First-principles data

erbium orthoborate (No. 167) by r2SCAN (remark: 4f moments left out) => net magnetization 0.00 μ_B/atom